First-principles data

[r2SCAN] additional Cl atom in a-TiSi, averaged over cells (remark: not checked against measurements; a site's energy may be too low, if the glass itself settled; a most stable site has a host atom moved to another place, and a lower one may have been missed; one hop may have a higher saddle; a saddle's energy may be too low, if the glass itself settled; an unconverged hop may be higher; a learned potential made the glass): zero-point correction to the activation energy of diffusion = -0.01 eV
[r2SCAN] additional Br atom in a-WSi2, averaged over cells (remark: not checked against measurements; a site's energy may be too low, if the glass itself settled; a most stable site has a host atom moved to another place, and a lower one may have been missed; leaves out a cell with no converged saddle; a learned potential made the glass): zero-point correction to the activation energy of diffusion = -0.01 eV